First-principles data

LaCuSn [P63/mmc], (10-12) surface by r2SCAN meta-GGA (remark: on (10−12), nearest to Cu) => energy of CH4's fragments side by side in r2SCAN -0.31 eV